Computed values

| Compound | Case | Functional | Bond length from Ca to the ligand's phosphoryl O [Å] | Shortest Ca–O(aqua) bond length [Å] | Greatest calcium–oxygen bond length to an aqua ligand [Å] |
|---|---|---|---|---|---|
| aqueous [Ca(H2PO4)(H2O)7]⁺ | dodecahedral, singlet, ligand bound by 1 phosphoryl O, protonated at phosphoryl O ×2; ligand, in any protonation state: phosphate | B3LYP-D4/C-PCM with no outer waters | 2.464 | 2.437 | 2.562 |